DFT (r2SCAN) run on CsCl-type HgLa(110) [Pm3̄m], thickness t = 11.1 Å finished: vacuum work function = 3.00 eV
DFT-PBE run on TiSiC2 [P3m1], V substituting for Ti, 1 in 9 (remark: doubtful) finished: ΔE_sub = 0.94 eV
DFT-PBE run on Pt₃RuSi₄Zr₄ [Pm], Bi-on-Si substitution (Bi_{Si}) (site 2 of 4), substituted fraction x = 1/8 finished: N(E) within ~0.4 eV of EF = 0.480 states/eV per atom
DFT-PBE run on SiGe5 [I-4m2], neutral Ge vacancy (site 3 of 3), 30-atom cell, Ge-rich (remark: doubtful: it includes the strain energy of another functional's geometry) finished: formation enthalpy = 2.28 eV
DFT-PBEsol run on ZnO [F-43m], (110) surface, 6.4 Å film finished: ionization potential = 6.02 eV; vs experiment: ZnO (P63mc): ionisation energy 7.82 eV (photothreshold)
DFT-PBEsol run on ScInN2 [P4/mmm], (110) surface, 11.4 Å film finished: ⟨dNN⟩ = 2.227 Å, vertical distance between the film's topmost and bottommost nuclei = 9.195 Å, min. internuclear distance = 2.153 Å
DFT-PBEsol run on BaSr₃ [Fm3̄m] finished: N(E) within ~0.4 eV of EF = 1.371 states/eV per atom, G_Hill = 6.50 GPa, E_Hill = 16.45 GPa, enthalpy of mixing ΔH_mix with respect to pure Im3̄m barium and Im3̄m strontium = 4.795 meV per atom, ν (Hill average) = 0.267
DFT-PBEsol run on In2AlN3 [Cmc21], neutral In vacancy (site 2 of 2), 24-atom cell finished: computed energy gap between occupied and unoccupied states = 0.000 eV
DFT (LDA) run on InNiSbZn(112̄0) [P3m1], thickness t = 6.4 Å finished: vacuum work function = 4.78 eV
DFT-PBE run on 4H-zinc monosulfide(101̄0), thickness t = 6.7 Å finished: ionization potential = 5.94 eV; vs experiment: ZnS (phase not stated): ionisation energy 7.5 eV
DFT-PBE run on Cs₂S₃ (dicesium trisulfide) [Cmc2₁], As-on-S substitution (As_{S}) (7-fold site), 8.33% As-doped finished: computed energy gap between occupied and unoccupied states = 0.522 eV
HSEsol run on 2H-molybdenum(IV) selenide [P6₃/mmc], neutral H interstitial (Hᵢ), 24-atom supercell finished: computed widest band gap in the vicinity of the Fermi level = 0.782 eV, computed energy gap between occupied and unoccupied states = 0.000 eV; vs experiment: undoped MoSe2 (2H, P63/mmc): band gap 1.1 eV (indirect, bulk)
DFT-PBE run on hawleyite (cadmium monosulfide), (110) slab, thickness t = 8.3 Å finished: ionization potential = 6.01 eV; vs experiment: CdS (phase not stated): ionisation energy 6.7 eV (single crystal, (110) face, 1x1 surface)
RPBE run on Ge3C [P-4m2], neutral Ge vacancy (next to 2 C and 2 Ge), 32-atom cell, Ge-rich (remark: doubtful: it includes the strain energy of another functional's geometry) finished: formation enthalpy = 0.48 eV
DFT (r2SCAN) run on Ge₂SiSn [P3m1], neutral Sn monovacancy (V_{Sn}), 36-atom supercell, elemental reference states (remark: doubtful: it includes the strain energy of another functional's geometry) finished: formation enthalpy = 3.03 eV
DFT (r2SCAN) run on Ge₂IrNi(100) [Pmn2₁], thickness t = 7.3 Å finished: N(E) within ~0.2 eV of EF = 0.578 states/eV per atom